First-principles data

crystal & theory & remark & result \\
\hline
4H-SiC, doped with 10^20.2 cm⁻³ Al, grown at 2150 °C with anion share 1 and 10^−1 bar of hydrogen, annealed at 1200 °C & our DFT code (r2SCAN) & hydrogen from H2 or its compound with the anion, whichever gives it the lower chemical potential & log10 of the hole concentration in cm⁻³ 19.77; log₁₀ of the concentration of compensating charges in cm⁻³ 15.71; supersaturation (μ − μ$_{sat}$) -0.431 eV \\
Ge with 35% Si, doped with 10^20.37 cm⁻³ Ga, grown at 900 °C with 10^−1.5 bar of hydrogen, annealed at 650 °C & VASP (PBEsol with hybrid band edges) & - & log10 of the hole concentration in cm⁻³ 20.37; thermal ionisation energy of the acceptor 0.0204 eV \\